Within HSE06, a chlorine dopant on an oxygen site in glassy Si4N2O5 (average over sites) (remark: this method failed its lab check in oxides; a learned potential made the glass; HSE06 spreads holes too much in silica; the carrier often lies away from the defect) is found to have an ε(+1/0) − E_v of 3.04 eV, a donor ionization energy (+1/0) of 2.42 eV, an acceptor ionization energy (0/-1) of 2.54 eV, an E_c − ε(0/-1) of 2.92 eV, an ε(+1/-1) − E_v of 2.79 eV and an E_c − ε(+1/-1) of 2.67 eV.
Within HSE06, a sulfur dopant on an oxygen site in glassy HfSiO4 (average over sites) (remark: this method failed its lab check; a learned potential made the glass) is found to have an ε(+2/+1) − E_v of 2.50 eV, an E_c − ε(+2/+1) of 3.44 eV, an ε(+1/0) − E_v of 1.31 eV, a donor ionization energy (+1/0) of 4.63 eV, an acceptor ionization energy (0/-1) of 5.46 eV and an E_c − ε(0/-1) of 0.48 eV.
A lithium dopant on a hafnium site in glassy HfO2 (average over sites) was studied in HSE06 (remark: this method failed its lab check; a learned potential made the glass), where its ε(-1/-2) − E_v equals 2.17 eV, its E_c − ε(-1/-2) equals 3.45 eV, its ε(-2/-3) − E_v equals 1.70 eV, its E_c − ε(-2/-3) equals 3.91 eV, its ε(-1/-3) − E_v equals 1.94 eV and its E_c − ε(-1/-3) equals 3.68 eV.
Interstitial bromine in glassy ZrO2 (average over sites) was studied in r2SCAN (remark: the same calculation in HSE06 failed its lab check; a learned potential made the glass), where its ε(+1/0) − E_v equals 1.68 eV, its acceptor ionization energy (0/-1) equals 0.70 eV and its ε(+1/-1) − E_v equals 1.19 eV.
Within HSE06, an arsenic dopant on an aluminum site in glassy LaAlO3 (average over sites) (remark: this method failed its lab check; a learned potential made the glass) is found to have an ε(+2/+1) − E_v of 3.10 eV, an E_c − ε(+2/+1) of 2.17 eV, an ε(+1/0) − E_v of 1.47 eV, a donor ionization energy (+1/0) of 3.79 eV, an acceptor ionization energy (0/-1) of 4.27 eV and an E_c − ε(0/-1) of 0.99 eV.
Interstitial chlorine in glassy Ga2O3 (average over sites) was studied in HSE06 (remark: this method failed its lab check; a learned potential made the glass), where its ε(+1/0) − E_v equals 2.02 eV, its donor ionization energy (+1/0) equals 1.73 eV, its acceptor ionization energy (0/-1) equals 1.27 eV, its E_c − ε(0/-1) equals 2.48 eV, its ε(+1/-1) − E_v equals 1.64 eV and its E_c − ε(+1/-1) equals 2.10 eV.
Within HSE06, interstitial N in amorphous MgAl2O4 (mean over sites) (remark: this method failed its lab check; a learned potential made the glass) is found to have an ε(+1/0) − E_v of 2.23 eV, a donor ionization energy (+1/0) of 2.95 eV, an acceptor ionization energy (0/-1) of 2.48 eV, an E_c − ε(0/-1) of 2.69 eV, an ε(-1/-2) − E_v of 3.39 eV and an E_c − ε(-1/-2) of 1.79 eV.
Within HSE06, a hafnium dopant on a silicon site in glassy SiN1.333 (average over sites) (remark: this method failed its lab check in oxides; a learned potential made the glass; the carrier often lies away from the defect) is found to have an ε(+1/0) − E_v of 0.49 eV, a donor ionization energy (+1/0) of 3.72 eV, an acceptor ionization energy (0/-1) of 3.11 eV and an E_c − ε(0/-1) of 1.10 eV.